DFT results

| Compound | System | Method | Remark | Result |
|---|---|---|---|---|
| w-AlN:B with B at 4.17% of cation sites | (0001) film at +2% biaxial strain, one quasi-random Al46B2N48 cell, lowest unconstrained path found for polarization reversal in 48 formula units | PBEsol | not checked against measurements | switching barrier 76.5 meV per formula unit |
| step AlF* + H* ⟶ HF* + Al* on the mixed Al/Ni-terminated NiAl(110) slab | - | harmonic transition-state theory on RPBE//rev-vdW-DF2 | no saddle was found on the path | log10 of the forward rate constant in s⁻¹ (200 °C, per site at unit coverages) -11.5; log10 of the forward rate constant in s⁻¹ (300 °C, per site at unit coverages) -6.8; log10 of the forward rate constant in s⁻¹ (400 °C, per site at unit coverages) -3.6 |
| amorphous In-Ga-Zn oxide (In:Ga:Zn = 10:1:1) | H atom (of a hydroxyl; nearest O at 0.985 and 1.75 Å; its O has In at 2.16 Å (which has 6 O), In at 2.16 Å (6 O), Zn at 2.39 Å (5 O)) at interstitial H (charge +1; as a hydroxyl; nearest metals Zn at 2.2 Å, In at 2.5 Å, In at 2.6 Å, In at 2.7 Å and In at 2.9 Å) | r²SCAN | such values missed their lab check, which had only other elements; a learned potential made the glass | quadrupole coupling C_Q of ²H 0.228 MHz; field-gradient asymmetry η 0.01 |
| Cl-terminated Si(100)-(2×1) (one Cl per dimer atom) | etch step (*Si)2(*SiCl)SiCl + MeOH(g) → (*Si)2(*SiCl)Si(OCH3) + HCl(g) (MeOH replacing Cl), 1.18 nm² cell | transition-state theory on HSE06-D3(BJ)//r2SCAN+rVV10 with a ωB97M-V cluster correction | r2SCAN+rVV10 missed its lab check on barriers | log10 of the rate of crossing the barrier in s⁻¹ (from the gas at 1 Torr, per free site, 25 °C) -6.8; log10 of the rate of crossing the barrier in s⁻¹ (from the gas at 1 Torr, per free site, 250 °C) -3.5; log10 of the rate of crossing the barrier in s⁻¹ (from the gas at 1 Torr, per free site, 600 °C) -1.6; log10 of the rate constant of crossing the barrier in s⁻¹ (from the adsorbed state, 25 °C) 0.6; log10 of the rate constant of crossing the barrier in s⁻¹ (from the adsorbed state, 250 °C) 4.7 |